First-principles data

At the PET-MAD-S 1.6 (machine-learned potential) level, SrPd2GaSi (P4/nmm) shows an elastic constant C44 of 37.85 GPa, a Poisson's ratio (Hill average) of 0.353, a longitudinal speed of sound in a polycrystal of 4.426 km/s, a transverse speed of sound in a polycrystal of 2.108 km/s and an elastic Debye temperature of 263.7 K.
At the SevenNet-0 (machine-learned potential) level, Ba2PdCuP2 (P-6m2) shows an elastic constant C44 of 16.66 GPa, a Poisson's ratio (Hill average) of 0.353, a longitudinal speed of sound in a polycrystal of 3.878 km/s, a transverse speed of sound in a polycrystal of 1.847 km/s and an elastic Debye temperature of 212.6 K.